Computed values

Br2ClISr2 in P3m1, no. 156 | DFT (r2SCAN) (remark: doubtful: the cell and its end members may not have kept one structure) | mixing energy relative to Sr2Br3I and Sr2Cl3I in the P-6m2 structure: 8.546 meV per atom
InGa2AlO6 in R3, Sn substituting for Ga (site 2 of 2), 1 in 8 | SevenNet-0 (machine-learned potential) | substitutional energy: 1.38 eV
ordered SnS1.75Se0.25 in Pm, no. 6, neutral S vacancy (site 6 of 7), relative to the pure elements, supercell of 24 atoms | PBE+D3(BJ) | formation enthalpy: 1.78 eV
CuZn in R-3m, Al substituting for Zn, 1 in 16 | DFT-PBE (remark: doubtful: it includes the strain energy of another functional's geometry) | substitutional energy: -0.20 eV
rhombohedral germanium selenide, neutral Se antisite on the Ge site, 32-atom host supercell, Se-rich regime | PET-OMAD-S (machine-learned potential) | formation enthalpy: 0.65 eV
Ta5NbN3 in Cm | DFT-PBE | mean atomic volume: 13.5 Å³/atom
PdNi in R-3m, (10-10) surface, 6.1 Å film | PET-OMat-S (machine-learned potential) | surface energy per unit area: 1.66 J m-2
C2NbTi(11-20) in R-3m, no. 166, 9.3 Å slab | rSCAN | vacuum work function: 3.94 eV